First-principles data

Task: estimate the r2SCAN result for the (0001) surface of Ba2LaAs2Cl (P-3m1).
Answer: surface energy 0.36 J/m2

Task: estimate the r2SCAN+rVV10 result for LiMg4Cu4Ge4 (P-42m).
Answer: width of the clear window above the lowest plasmon 0.00 eV, width of the hyperbolic range of photon energy 0.00 eV, chroma C* 23, lightness L* 62, redness a* -2 and yellowness b* -23

Task: estimate the Boltzmann equation in r2SCAN result for ZnGe5As2 (P-4m2) (temperature: 300) (remark: without scattering by electrons).
Answer: mean lattice thermal conductivity in r2SCAN at 300 K 25.1 W/(m K), lattice thermal conductivity in its worst direction at 300 K by the Boltzmann equation in r2SCAN 17.93 W/(m K) and ratio of the best direction's lattice thermal conductivity to the worst's at 300 K by the Boltzmann equation in r2SCAN 1.60

Q: What does r2SCAN give for the (010) surface of NaCa3Gd4Ti3Ta4NbO28 (P1)?
A: The surface energy is 0.56 J/m2.

Task: estimate the r2SCAN result for the (11-20) surface of ordered Mg0.2Zn0.8Se (P3m1).
Answer: surface energy 0.38 J/m2

Task: estimate the r2SCAN+rVV10 result for PbBi3 (Im-3m).
Answer: bulk modulus 51 GPa

Q: What does r2SCAN give for Zr5C4Cl2 (P-3m1)?
A: The net moment is 0.00 μB/atom.

Task: estimate the r2SCAN+DMFT at 600 K with no U on the anions and a fixed double counting result for VWO4 (P-1) (double counting: fixed, bands: r2scan, kelvin: 600, wavelength: 633) (remark: as a metal, which may be false).
Answer: paramagnet's gap in DMFT's optics 0.0 eV, absorption coefficient at 633 nm by DMFT 23.6 per μm and daylight transmittance of a metal's 10 nm film by DMFT 72 %

Task: estimate the r2SCAN+rVV10 result for ordered FeSe1.5S0.5 (Pmn2_1).
Answer: shear modulus 110 GPa and Young's modulus 261 GPa

Task: estimate the r2SCAN+rVV10 result for Cs3Ag2GaS4 (P2_1/c).
Answer: bulk modulus 21 GPa

Task: estimate the HSE06 result for Cu2HgSiTe4 (I-4).
Answer: computed least direct gap 1.04 eV

Task: estimate the r2SCAN+rVV10 result for AlGe8As (R3m).
Answer: volume 22.7 Å³/atom